Calculated properties

* amorphous In-Ga-O with In:Ga = 1:2, Ga atom (neighbours O at 1.79, 1.89 and 1.90 Å; H at 1.53 Å; nearest metal Ga at 3.06 Å; 1.53 Å from the defect) at interstitial H (charge -1; as H on metal; nearest metals Ga at 1.5 Å, Ga at 1.9 Å, Ga at 2.8 Å, In at 3.0 Å and Ga at 3.1 Å): HSE06 ΔSCF on r2SCAN geometries (remark: not checked against measurements; a learned potential made the glass; usually not the lowest form at this charge; without the cell's charged background, about 0.2 eV higher per unit of positive charge) Ga 2p BE shift vs. mean Ga BE of the defect-free film 0.04 eV
* beta-Ga2O3 in C2/m, In on Ga's site next to interstitial O, charge -2, on the O site with 3 Ga at 1.84 to 1.94 Å and the Ga site with 6 O at 1.94 to 2.07 Å, atom: Ga with 5 O at 1.88 to 1.94 Å, 1.9 Å from the defect: HSE06 ΔSCF on r2SCAN geometries (remark: such values missed their lab check, which had only other elements) Ga 2p BE shift referenced to the same crystallographic site in the pristine host -1.14 eV, Ga 2p core-level binding energy shift relative to the average over Ga sites in the perfect crystal -1.10 eV
* amorphous Ga-Zn-O with Ga:Zn = 5:1, Ga atom (neighbours O at 1.87, 1.89 and 1.94 Å; H at 1.54 Å; nearest metal Ga at 3.04 Å; 1.54 Å from the defect) at an O vacancy with one H 2.0 Å away (charge -1; as H on metal; the missing O was bonded to 3 Ga; the metals nearest to the vacant site are Ga at 1.2 Å, Ga at 1.5 Å, Ga at 2.9 Å, Ga at 3.3 Å and Ga at 3.5 Å): HSE06 ΔSCF on r2SCAN geometries (remark: not checked against measurements; a learned potential made the glass; metals trap two of the electrons; includes a lasting rearrangement of the glass; without the cell's charged background, about 0.2 eV higher per unit of positive charge) Ga 2p BE shift vs. mean Ga BE of the defect-free film -0.09 eV
* amorphous In-Ga-O with In:Ga = 1:5, Ga atom (neighbours O at 1.88, 1.88, 1.89 and 1.90 Å; nearest metal Ga at 2.97 Å; 3.92 Å from the defect) at an O vacancy (charge +2; the missing O was bonded to 3 Ga; nearest metals Ga at 1.9 Å, Ga at 1.9 Å, Ga at 2.0 Å, Ga at 3.5 Å and Ga at 3.6 Å): LAK ΔSCF on r2SCAN geometries (remark: not checked against measurements; a learned potential made the glass; without the cell's charged background, about 0.2 eV higher per unit of positive charge) Ga 2p BE shift vs. mean Ga BE of the defect-free film 0.63 eV